Computed values

r2SCAN+rVV10 predicts that the reaction Si-O + H2 → Si-H + H-O of one molecule with one Si-O bond in Hf2Si2O5N2 (amorphous) (at one 1.63 Å bond picked as typical, with the attacked Si bonded to 1 O and 3 N, and the leaving O to 2 Si at an angle of 132° to the bond) (remark: this method missed its lab check on reaction energies; a learned potential made the glass; the search is unsure in glasses with a metal; the attacked bond doesn't fully break) has a reaction free energy (25 °C, 1 bar of each gas) of 2.31 eV, a reaction free energy (400 °C, 1 bar of each gas) of 2.82 eV and a reaction free energy (900 °C, 1 bar of each gas) of 3.52 eV. HSE06 gives an O vacancy with added 2 H near the interface of SiO2 on Si(001) (model 3) (1.8 Å into the amorphous SiO2 from interface 1) (remark: one site in one model; its depth differs with its charge) a total spin magnetisation in charge state 0 of 0.00 μB. r2SCAN predicts that an In atom (neighbours O at 2.06, 2.10, 2.16 and 2.21 Å; H at 1.80 Å; nearest metal Ga at 3.14 Å; 1.8 Å from the defect) at an O vacancy holding two H (charge 0; as two H on metals; the missing O was bonded to 3 In and 1 Ga; nearest metals In at 1.9 Å, In at 2.1 Å, Ga at 2.4 Å, In at 2.5 Å and In at 3.9 Å) in amorphous InGaO_x (In/Ga = 1/1) (remark: such values missed their lab check, which had only other elements; a learned potential made the glass) has a quadrupole coupling constant C_Q of ¹¹⁵In of -183 MHz and a quadrupolar asymmetry of 0.57. HSE06-D3(BJ)//r2SCAN+rVV10 predicts that the etch step (*O)3SiF + HF(g) → (*O)2SiF2 + *OH (HF breaking the Si-O back bond) on amorphous SiO2 with 4.1 F per nm² (at the Si that starts bonded to F at 1.56, O at 1.61, O at 1.62 and O at 1.64 Å, whose 1.64 Å bond breaks, 1.45 nm² cell) (remark: one edge is a state of the slab's back; one patch of a glass that a learned potential made; one site of one small amorphous model; the surface is metastable, as it has a lower form) has a computed electronic band gap of the thin slab prior to the step, with surface states included of 7.63 eV, a pre-reaction highest occupied energy level of the slab with respect to vacuum of -9.82 eV, a lowest unoccupied level of the slab relative to the vacuum level before reaction of -2.19 eV, a computed E_g of the thin slab at the TS, surface states included of 7.61 eV and a computed energy gap E_g of the thin slab with its surface states after reaction, before product desorption of 7.67 eV. r2SCAN with HSE06 band edges + a hydrogenic model with r2SCAN's band mass gives the Ag_i defect in ordered Mg0.125Zn0.875Se [F-43m] (an ordered alloy, in the growth that favours it most, with chemical potentials relative to the elements of 0 eV for Ag) (remark: a lower state may be missing; not checked against measurements) a charge-state 0 formation energy (E_F at the VB maximum) of 2.71 eV. r2SCAN on r2SCAN+rVV10 geometries predicts that an N atom (bonded to 2 C and Ga) of intact adsorbed Ga(NMe2)3 on a-InGaZnO4 functionalized with OH at 6.9 groups/nm² (coverage 0.86 per nm²) (remark: one small patch, and a learned potential made the glass; the surface is metastable, as it has a lower form; a bond of the surface opens) has a ground-state partial charge on N from Bader analysis of -1.27 e, a Bader atomic charge q(N) in the core-hole final state, hole charge counted of -1.18 e and a Bader electrons gained by the adsorbate upon core-hole creation (overestimates the charge transfer) of 0.16. PBEsol gives a random distribution of Hf on the Al sublattice of aluminum [Fm-3m] (2.9 per 100 lattice sites) a root-mean-square displacement of atoms from their ideal lattice positions of 0.03 Å and a greatest principal strain in any simulation cell with respect to the perfect crystal of equal volume, uncertain by ≤2 points of 0.5 %. rev-vdW-DF2 predicts that an ordered monolayer of the sulfonic acid C10H5F17O3S (R-SO3H → RSO3* + H*, R = 1H,1H,2H,2H-perfluorodecyl, H* on a surface anion) on clean hexagonal La2O3(0001) (2.49 molecules per nm², 1 per cell) (remark: includes a rearrangement of the surface) has a number of gauche defects in the tails of 0 per cell, a mean number of adsorbate–substrate bonds of 6 per molecule and a mean bond length between adsorbate O and surface La of 2.97 Å. r2SCAN+rVV10 gives a vacuum-separated ZrO2 (101) slab containing 6 cation planes and constructed from the tetragonal structure (space group P42/nmc) (indexed on a 3.6 × 3.6 × 5.2 Å cell, bare, doped with 1 Al for Zr and 1 F for O per 45 Å² cell, dopants in the outermost cation layer) (remark: not checked against measurements) a doping energy per Al atom with corundum Al2O3 and HF as reservoirs, forming monoclinic ZrO2 and H2O of -0.808 eV per Al and a vacuum-level offset of the doped film minus that of the undoped film (dopant-side face relative to the opposite face) of 0.11 eV. PBEsol on HSE06 geometries gives N on O's site next to Zn on Al's site in α-Al2O3 [R-3c] (charge +1, spin 1/2, about C1 symmetry, nucleus: Al with 5 O at 1.85 to 1.96 Å and 1 N at 1.94 Å, 1.94 Å from the atom with the most spin) (remark: this charge is never the stable one; the isotropic part lacks core polarization) an isotropic ²⁷Al HFCC of -10.1 MHz and an axial part b of the aluminum-27 hyperfine interaction (A∥ = A_iso + 2b) of 2.03 MHz. HSE06 predicts that the Os_Ga defect in beta-gallium oxide [C2/m] (charge +1, spin 1, on the Ga site with 6 O at a mean 2.00 Å, about Cs symmetry, nucleus: O with 2 Ga at 1.88 Å and 1 Os at 1.96 Å, 1.96 Å from the atom with the most spin) has a ¹⁷O hyperfine coupling (A_xx + A_yy + A_zz)/3 of -3.38 MHz, a ¹⁷O anisotropic HFCC A_aniso (A∥ = A_iso + 2A_aniso) of -6.27 MHz, a ¹⁷O NQCC of 6.20 MHz, a η_EFG of 0.25, a ∫(ρ↑ − ρ↓) dV over the atom's Voronoi cell of 0.134 electrons and a s-projected spin magnetization within the atom's PAW sphere of 0.001 electrons. TASK on r2SCAN geometries gives tantalum-doped α-Ga2O3 (R-3c), 3.12% Ga-site substitution, 1.3×10²¹ cm⁻³ (periodic array of neutral dopants, at the undoped r2SCAN lattice, site symmetry 1, no spin-orbit coupling) (remark: the same calculation in HSE06 missed its lab check; another form is close in energy, and other methods may prefer it; dopant states pin the Fermi level, so the carrier count is an estimate) a computed doping-induced band gap change between the host-like band edges of 0.092 eV.